Within DFT (r2SCAN), Al on Y's site next to Ge on Y's site in cubic Y2O3 (Ia-3) (charge -1, C1 symmetry, local vibrational mode: the highest of 3 found about its light atoms, mainly a stretch of O-Al) (remark: its lab check passed, but had no case like this) is found to have a harmonic frequency of 678 cm^-1 and a harmonic vibrational frequency with ¹⁸O substituted for ¹⁶O at an O site 1.80 Å from the defect Al atom of 664 cm^-1.

Within DFT (PBEsol), the band of the bend of OH bonded to Ga and In (the 4th highest in wavenumber of 4 such; one mode per cell) at the reacting site before the step O-H* + WF6 → O-WF5* + HF on amorphous InGaZnO₄ with 6.9 OH/nm² (cell covering 1.2 square nanometres) (remark: such values missed their lab check in r2SCAN+rVV10; one small patch, and a learned potential made the glass; less sure, as it couples to atoms that were held) is found to have a harmonic vibrational frequency of 406 cm^-1.